According to a learned potential, on a structure that the potential relaxed and DFT didn't, CaYGe3 in Pmmn has a MLIP-relaxed volume (no DFT relaxation) of 22.12 Å³/atom, a formation energy from a machine-learning potential on its own relaxed structure without DFT relaxation of -0.643 eV atom⁻¹ and a ΔE_MLIP vs. competing phases (MLIP-relaxed, not DFT-relaxed) of 49 meV per atom. According to r2SCAN+rVV10, Li3InO3 in P1 has a formation energy of -2.00 eV atom⁻¹. According to r2SCAN+rVV10, In4SnBi2Te in P-42m has a shear modulus μ of 17 GPa and a Young's modulus of 45 GPa. At the r²SCAN level, LaFe9Si4 in I4/mcm shows a crystal density of 6.61 g/cm^3, an energy relative to the most stable decomposition products of 33 meV per atom, an E_coh of 4.90 eV atom⁻¹ and a D(E_F) of 0.67 per eV per atom. According to r2SCAN+rVV10, Tl2Ge3S4 in P-3m1 (orbitals: Ge S Tl) has a Tl p-orbital character of the VBM in the freestanding monolayer of 12 %, a proportion of germanium s states at the bottom of the conduction band of a free-standing single layer of 0.00 %, a Ge p-orbital character of the CBM in the freestanding monolayer of 25 %, a proportion of sulfur s states at the bottom of the conduction band of a free-standing single layer of 17 %, a S p-orbital character of the CBM in the freestanding monolayer of 2 % and a proportion of thallium s states at the bottom of the conduction band of a free-standing single layer of 0.00 %. According to r²SCAN, MgIn2Se4 in I-4 has a formation energy of -0.93 eV atom⁻¹. At the r²SCAN level, the (1-12) surface of Zn12As7Te2 in P1 shows a surface energy σ of 0.44 J m-2. At the r2SCAN+rVV10 level, Ta4C3Sb2 in P-3m1 shows a net magnetic moment μ of 0.00 μB per atom. According to r²SCAN, Cs2Zr9Ru12Al5Sb2 in P-4m2 has a volume of 21.9 Å³/atom. According to r²SCAN, Na2SrIn2O5 in C2/m has a formation energy of -2.07 eV atom⁻¹. At the GGA-PBEsol level, Cs2Zr9Ru12Al5Bi2 in P-4m2 shows a formation energy of -0.58 eV atom⁻¹. At the r2SCAN+rVV10, against HSE06's band edges level, interstitial H in SrAg2SiS4 in I222 shows a donor energy level below the bottom of the conduction band of 1.29 eV, an acceptor ionization energy of 0.40 eV, a depth ΔE of the deepest defect level from the closer of E_c and E_v of 0.40 eV and an E_f(H_i⁺, E_F = E_VBM) of 1.58 eV. According to r2SCAN+U+rVV10, cobalt talc (Co3Si4O10(OH)2) in P-1 has a formation energy of -2.31 eV atom⁻¹. According to r²SCAN, Cu at infinite dilution in TiTa2C2 in R-3m has an enthalpy of dissolution per Cu atom of 2.89 eV, a solution energy of Cu referenced to its chemical potential at saturation of 2.89 eV, a Cu solute misfit volume ΔV of -2.9 Å³ and a solution enthalpy difference (at saturation minus from the element) of 0.00 eV. At the r2SCAN+U level, trirutile NiTa2O6 shows a compression modulus of 210 GPa. At the HSE06+D3 level, a neutral vacancy on the tellurium sublattice in LuAlTe3 in Pnnm shows a M_tot(with vacancy) − M_tot(pristine) of 0.00 μB.